First-principles data

* rhombohedral Na3Tl3MgCl8 in R-3m: r2SCAN+rVV10 mh (∥ ab) 2.6 m₀, c-axis hole effective mass 0.42 m₀
* orthorhombic Nb4Mn3Ru in Pmmm: DFT-r2SCAN net spin moment 0.00 μB/atom
* triclinic C8H8NO9Pr in P-1: r2SCAN+rVV10 hole density-of-states effective mass 11 m₀, VB effective density of states at 300 K 8.7e+20 per cm³, VB1–VB2 splitting 0.06 eV
* rhombohedral CsBi(SO4)2 in R-3: DFT-r2SCAN formation energy -1.66 eV per atom
* orthorhombic C10H10Cl5FeN2 in Ama2: r2SCAN+rVV10 dNN(N–H) 1.03 angstrom, dNN(H–C) 1.08 angstrom, C–C nearest-neighbor distance 1.38 angstrom, dNN(Fe–Cl) 2.24 angstrom, dNN(H–Cl) 2.39 angstrom
* HfRuC in P-62m: DFT-r2SCAN Hf 5d orbital occupancy per atom 2.9, centroid of the occupied Hf 5d PDOS (EF = 0) -3.97 eV, Ru 4d orbital occupancy per atom 7.1, centroid of the occupied Ru 4d PDOS (EF = 0) -3.54 eV, C 2p orbital occupancy per atom 3.3, centroid of the occupied C 2p PDOS (EF = 0) -4.71 eV
* Ca4RhPd3 in P4/mmm: DFT-r2SCAN worst-axis ρ0λ 19.0 ×10⁻¹⁶ Ω m²
* orthorhombic Rb2CuICl3 in Aea2: r2SCAN+rVV10 unsigned on-site spin magnetic moment (Cu, w/ SOC) 0.53 Bohr magnetons